Calculated properties

* GaAl4InP3Sb3 (Pm): r²SCAN volume 25.4 Å³/atom
* Pb2SnSTe2 (P3m1): r²SCAN volume 31.4 Å³/atom